Cl4 F2 K1 Re1 in I4/mmm, No. 139; TM (remark: doubtful: it includes the strain energy of another functional's geometry); alloy formation enthalpy from the Fm-3m parent compounds KReF₆ and KReCl₆: -18.77 meV/atom